Q: What does rev-vdW-DF2 give for a layer of Me-amd* on Rh(111) (1.01 nm² cell, Me-amd: N,N'-dimethylacetamidinate) (remark: not checked against measurements)?
A: The adsorbate formation energy, averaged over all adsorbates at 1.0/nm², with respect to CH4(g), NH3(g) and H2(g) is 2.96 eV, the adsorbate formation energy, averaged over all adsorbates at 2.0/nm², with respect to CH4(g), NH3(g) and H2(g) is 3.04 eV, the adsorbate formation energy, averaged over all adsorbates at 3.0/nm², with respect to CH4(g), NH3(g) and H2(g) is 3.17 eV and the adsorbate formation energy, averaged over all adsorbates at 4.0/nm², with respect to CH4(g), NH3(g) and H2(g) is 3.56 eV.

Q: What does optB88-vdW//rev-vdW-DF2 give for Rh adatoms on the Si-terminated (011) surface of MnP-type RhSi (axes b < a < c) (surface cell area 1.58 nm²) (remark: not checked against measurements; the surface itself rearranges; lies above a mixture of thinner and denser layers in rev-vdW-DF2)?
A: The adlayer formation energy per adsorbate at 7.6/nm², with bulk Rh as the reference state is 0.41 eV, the adlayer formation energy per adsorbate at 10.1/nm², with bulk Rh as the reference state is 0.36 eV and the adlayer formation energy per adsorbate at 15.2/nm², with bulk Rh as the reference state is 0.31 eV.

Q: What does r²SCAN+rVV10//rev-vdW-DF2 give for the SiH adlayer on the Si/Ti-terminated C54-TiSi2(131) surface (a < b < c) (surface cell area 1.11 nm²) (remark: not checked against measurements)?
A: The average formation energy per adsorbate at a coverage of 0.9 nm⁻², relative to gas-phase SiH4 and H2 is -1.01 eV, the average formation energy per adsorbate at a coverage of 2.7 nm⁻², relative to gas-phase SiH4 and H2 is -0.99 eV, the average formation energy per adsorbate at a coverage of 5.4 nm⁻², relative to gas-phase SiH4 and H2 is -0.75 eV, the average formation energy per adsorbate at a coverage of 8.1 nm⁻², relative to gas-phase SiH4 and H2 is -0.61 eV, the average formation energy per adsorbate at a coverage of 13.6 nm⁻², relative to gas-phase SiH4 and H2 is -0.30 eV and the average formation energy per adsorbate at a coverage of 16.3 nm⁻², relative to gas-phase SiH4 and H2 is -0.07 eV.

Task: estimate the RPBE//rev-vdW-DF2 result for the OH adlayer on the Si-terminated HfSi(210) surface (b < c < a) (surface cell area 1.07 nm²) (remark: not checked against measurements; the surface itself rearranges; at best metastable in rev-vdW-DF2).
Answer: average formation energy per adsorbate at a coverage of 13.1 nm⁻², relative to gas-phase H2O and H2 -0.43 eV and average formation energy per adsorbate at a coverage of 15.0 nm⁻², relative to gas-phase H2O and H2 -0.39 eV

Q: What does RPBE//rev-vdW-DF2 give for O adatom layer on CoSi2(110) terminated by both Co and Si atoms (surface cell area 1.21 nm²) (remark: not checked against measurements; the surface itself rearranges; lies above a mixture of thinner and denser layers in rev-vdW-DF2)?
A: The E_form per adsorbate (mean, 7.4 nm⁻², O2(g) reference) is -3.19 eV and the E_form per adsorbate (mean, 12.4 nm⁻², O2(g) reference) is -3.00 eV.

Q: What does optB88-vdW//rev-vdW-DF2 give for adsorbed CH3O on the (111) surface of platinum (surface cell area 1.29 nm²)?
A: The adsorbate formation energy, averaged over all adsorbates at 0.8/nm², with respect to CH4(g), H2O(g) and H2(g) is 1.51 eV, the adsorbate formation energy, averaged over all adsorbates at 3.1/nm², with respect to CH4(g), H2O(g) and H2(g) is 1.49 eV, the adsorbate formation energy, averaged over all adsorbates at 4.7/nm², with respect to CH4(g), H2O(g) and H2(g) is 1.49 eV, the adsorbate formation energy, averaged over all adsorbates at 6.2/nm², with respect to CH4(g), H2O(g) and H2(g) is 1.49 eV, the adsorbate formation energy, averaged over all adsorbates at 7.8/nm², with respect to CH4(g), H2O(g) and H2(g) is 1.56 eV and the adsorbate formation energy, averaged over all adsorbates at 8.6/nm², with respect to CH4(g), H2O(g) and H2(g) is 1.64 eV.

Task: estimate the optB88-vdW//rev-vdW-DF2 result for an adlayer of atomic F on N/Ti-terminated TiN(100) (1.07 nm² cell) (remark: not checked against measurements; the surface itself rearranges; may be far too high, as forms that rebuild the surface were set aside).
Answer: E_form per adsorbate (mean, 17.7 nm⁻², F2(g) reference) -3.37 eV

Task: estimate the optB88-vdW//rev-vdW-DF2 result for atomic Al adlayer on Co(0001) (surface cell area 0.85 nm²) (remark: not checked against measurements).
Answer: adlayer formation energy per adsorbate at 1.2/nm², with bulk Al as the reference state -0.41 eV, adlayer formation energy per adsorbate at 9.4/nm², with bulk Al as the reference state -0.79 eV, adlayer formation energy per adsorbate at 11.8/nm², with bulk Al as the reference state -0.75 eV, adlayer formation energy per adsorbate at 14.1/nm², with bulk Al as the reference state -0.74 eV, adlayer formation energy per adsorbate at 15.3/nm², with bulk Al as the reference state -0.69 eV and adlayer formation energy per adsorbate at 18.8/nm², with bulk Al as the reference state -0.32 eV

Q: What does optB88-vdW//rev-vdW-DF2 give for Si-terminated IrSi(011) bearing a N(CH3)2 adlayer (axes b < a < c) (surface cell area 1.57 nm²) (remark: not checked against measurements; a forced packing, past saturation)?
A: The adsorbate formation energy, averaged over all adsorbates at 5.7/nm², with respect to CH4(g), NH3(g) and H2(g) is 1.17 eV.

Q: What does r²SCAN+rVV10//rev-vdW-DF2 give for an adlayer of CN on Si-terminated NbSi2(10-12) (1.53 nm² cell) (remark: not checked against measurements; the surface itself rearranges)?
A: The adsorbate formation energy, averaged over all adsorbates at 10.4/nm², with respect to CH4(g), NH3(g) and H2(g) is 2.71 eV.

Task: estimate the r²SCAN+rVV10//rev-vdW-DF2 result for an adlayer of HCOO on Mo(111) (1.2 nm² cell) (remark: the surface itself rearranges; a forced packing, past saturation).
Answer: adsorbate formation energy, averaged over all adsorbates at 12.5/nm², with respect to H2O(g), CH4(g) and H2(g) 1.24 eV

Q: What does rev-vdW-DF2 give for an adlayer of WCp on Si-terminated tetragonal WSi2(112) (surface cell area 1.66 nm²) (remark: not checked against measurements)?
A: The integral formation energy per adsorbate at 4.2 nm⁻², W(s)/CH4(g)/H2(g) references is 4.76 eV.

Q: What does optB88-vdW//rev-vdW-DF2 give for the SiH adlayer on the Si-terminated TiSi(210) surface (b < c < a) (surface cell area 0.97 nm²) (remark: not checked against measurements)?
A: The average formation energy per adsorbate at a coverage of 1.0 nm⁻², relative to gas-phase SiH4 and H2 is -0.07 eV, the average formation energy per adsorbate at a coverage of 4.1 nm⁻², relative to gas-phase SiH4 and H2 is -0.35 eV, the average formation energy per adsorbate at a coverage of 6.2 nm⁻², relative to gas-phase SiH4 and H2 is -0.33 eV, the average formation energy per adsorbate at a coverage of 8.2 nm⁻², relative to gas-phase SiH4 and H2 is -0.33 eV, the average formation energy per adsorbate at a coverage of 10.3 nm⁻², relative to gas-phase SiH4 and H2 is -0.30 eV and the average formation energy per adsorbate at a coverage of 12.3 nm⁻², relative to gas-phase SiH4 and H2 is -0.24 eV.

Task: estimate the RPBE//rev-vdW-DF2 result for a layer of adsorbed SiH3 on Mo/Si-terminated tetragonal MoSi2(110) (surface cell area 1.25 nm²) (remark: not checked against measurements).
Answer: average formation energy per adsorbate at a coverage of 0.8 nm⁻², relative to gas-phase SiH4 and H2 -0.51 eV, average formation energy per adsorbate at a coverage of 2.4 nm⁻², relative to gas-phase SiH4 and H2 -0.50 eV, average formation energy per adsorbate at a coverage of 3.2 nm⁻², relative to gas-phase SiH4 and H2 -0.49 eV, average formation energy per adsorbate at a coverage of 4.0 nm⁻², relative to gas-phase SiH4 and H2 -0.49 eV, average formation energy per adsorbate at a coverage of 4.8 nm⁻², relative to gas-phase SiH4 and H2 -0.41 eV and average formation energy per adsorbate at a coverage of 5.6 nm⁻², relative to gas-phase SiH4 and H2 -0.36 eV

Task: estimate the r²SCAN+rVV10//rev-vdW-DF2 result for an atomic P adlayer on the Ni/Si-terminated NiSi(010) surface (b < a < c) (surface cell area 1.16 nm²) (remark: not checked against measurements).
Answer: average formation energy per adsorbate at a coverage of 0.9 nm⁻², relative to gas-phase PH3 and H2 -1.58 eV, average formation energy per adsorbate at a coverage of 3.5 nm⁻², relative to gas-phase PH3 and H2 -1.57 eV, average formation energy per adsorbate at a coverage of 5.2 nm⁻², relative to gas-phase PH3 and H2 -1.29 eV, average formation energy per adsorbate at a coverage of 6.9 nm⁻², relative to gas-phase PH3 and H2 -1.07 eV, average formation energy per adsorbate at a coverage of 10.4 nm⁻², relative to gas-phase PH3 and H2 -0.81 eV and average formation energy per adsorbate at a coverage of 13.9 nm⁻², relative to gas-phase PH3 and H2 -0.65 eV

Task: estimate the RPBE//rev-vdW-DF2 result for an adlayer of MeCp on Ru(0001) (1.02 nm² cell) (remark: not checked against measurements).
Answer: average formation energy per adsorbate at a coverage of 1.0 nm⁻², relative to gas-phase CH4 and H2 6.33 eV, average formation energy per adsorbate at a coverage of 2.0 nm⁻², relative to gas-phase CH4 and H2 6.59 eV, average formation energy per adsorbate at a coverage of 2.9 nm⁻², relative to gas-phase CH4 and H2 7.01 eV and average formation energy per adsorbate at a coverage of 3.9 nm⁻², relative to gas-phase CH4 and H2 7.67 eV

Task: estimate the RPBE//rev-vdW-DF2 result for O adatom layer on NiAl(110) terminated by both Al and Ni atoms (surface cell area 0.94 nm²) (remark: not checked against measurements).
Answer: E_form per adsorbate (mean, 1.1 nm⁻², O2(g) reference) -2.71 eV, E_form per adsorbate (mean, 4.3 nm⁻², O2(g) reference) -3.02 eV and E_form per adsorbate (mean, 8.5 nm⁻², O2(g) reference) -3.03 eV

Q: What does rev-vdW-DF2 give for CH3O* on Co/Si-terminated CoSi(100) (surface cell area 1.17 nm²) (remark: not checked against measurements)?
A: The adsorbate formation energy, averaged over all adsorbates at 0.9/nm², with respect to CH4(g), H2O(g) and H2(g) is 0.12 eV, the adsorbate formation energy, averaged over all adsorbates at 2.6/nm², with respect to CH4(g), H2O(g) and H2(g) is 0.13 eV, the adsorbate formation energy, averaged over all adsorbates at 5.1/nm², with respect to CH4(g), H2O(g) and H2(g) is 0.19 eV and the adsorbate formation energy, averaged over all adsorbates at 6.0/nm², with respect to CH4(g), H2O(g) and H2(g) is 0.30 eV.

Q: What does RPBE//rev-vdW-DF2 give for a β-Mo2N(001) slab with a layer of Br adatoms on its Mo/N-terminated surface (surface cell area 1.08 nm²) (remark: not checked against measurements; lies above a mixture of thinner and denser layers in rev-vdW-DF2)?
A: The E_form per adsorbate (mean, 10.2 nm⁻², Br2(g) reference) is -1.08 eV.

Task: estimate the RPBE//rev-vdW-DF2 result for Si-terminated NiSi2(111) with an adlayer of CH3O (surface cell area 1.15 nm²) (remark: not checked against measurements; the surface itself rearranges; at best metastable in rev-vdW-DF2; may be far too high, as forms that rebuild the surface were set aside).
Answer: adsorbate formation energy, averaged over all adsorbates at 12.2/nm², with respect to CH4(g), H2O(g) and H2(g) 1.77 eV

Q: What does rev-vdW-DF2 give for atomic H adlayer on Cu(111) (surface cell area 0.9 nm²) (remark: at best metastable in rev-vdW-DF2)?
A: The E_form per adsorbate (mean, 20.0 nm⁻², H2(g) reference) is 0.03 eV and the E_form per adsorbate (mean, 22.2 nm⁻², H2(g) reference) is 0.15 eV.

Task: estimate the optB88-vdW//rev-vdW-DF2 result for F adlayer on the Si-terminated Mo3Si(110) surface (surface cell area 1.35 nm²) (remark: not checked against measurements; the surface itself rearranges).
Answer: E_form per adsorbate (mean, 8.9 nm⁻², F2(g) reference) -3.78 eV, E_form per adsorbate (mean, 11.8 nm⁻², F2(g) reference) -3.74 eV and E_form per adsorbate (mean, 14.8 nm⁻², F2(g) reference) -3.69 eV

Q: What does RPBE//rev-vdW-DF2 give for adsorbed NH2 on the (111) surface of iridium (surface cell area 1.03 nm²)?
A: The average formation energy per adsorbate at a coverage of 15.5 nm⁻², relative to gas-phase NH3 and H2 is 0.92 eV.

Q: What does rev-vdW-DF2 give for an adlayer of atomic Ru on Ru/Si-terminated CsCl-type RuSi(110) (surface cell area 0.97 nm²) (remark: not checked against measurements; lies above a mixture of thinner and denser layers in rev-vdW-DF2)?
A: The adlayer formation energy per adsorbate at 4.1/nm², with bulk Ru as the reference state is 1.58 eV and the adlayer formation energy per adsorbate at 6.2/nm², with bulk Ru as the reference state is 1.37 eV.

Q: What does r²SCAN+rVV10//rev-vdW-DF2 give for an adlayer of C2H5 on Al-terminated θ-CuAl2(001) (1.46 nm² cell) (remark: not checked against measurements; the surface itself rearranges)?
A: The average formation energy per adsorbate at a coverage of 10.3 nm⁻², relative to gas-phase CH4 and H2 is 1.91 eV.

Task: estimate the rev-vdW-DF2 result for P adatom layer on IrAl(110) terminated by both Al and Ir atoms (surface cell area 1.02 nm²) (remark: not checked against measurements).
Answer: average formation energy per adsorbate at a coverage of 13.7 nm⁻², relative to gas-phase PH3 and H2 -0.72 eV and average formation energy per adsorbate at a coverage of 15.6 nm⁻², relative to gas-phase PH3 and H2 -0.63 eV

Task: estimate the r²SCAN+rVV10//rev-vdW-DF2 result for the OH(ads) layer on ZrSi2(021) (Si-term., c < a < b) (surface cell area 0.92 nm²) (remark: not checked against measurements; the surface itself rearranges; at best metastable in rev-vdW-DF2; lies above a mixture of thinner and denser layers in rev-vdW-DF2; may be far too high, as forms that rebuild the surface were set aside).
Answer: average formation energy per adsorbate at a coverage of 16.4 nm⁻², relative to gas-phase H2O and H2 -1.11 eV

Task: estimate the r²SCAN+rVV10//rev-vdW-DF2 result for the OH overlayer on ScSi(010) (mixed Sc/Si termination, c < a < b) (surface cell area 1.16 nm²) (remark: not checked against measurements; the surface itself rearranges; may be far too high, as forms that rebuild the surface were set aside).
Answer: average formation energy per adsorbate at a coverage of 14.6 nm⁻², relative to gas-phase H2O and H2 -1.48 eV and average formation energy per adsorbate at a coverage of 15.5 nm⁻², relative to gas-phase H2O and H2 -1.38 eV

Q: What does rev-vdW-DF2 give for aluminum adlayer on aluminum-terminated Al3Ta(110) (surface cell area 1.4 nm²) (remark: not checked against measurements)?
A: The adlayer formation energy per adsorbate at 0.7/nm², with bulk Al as the reference state is 0.25 eV and the adlayer formation energy per adsorbate at 17.2/nm², with bulk Al as the reference state is -0.03 eV.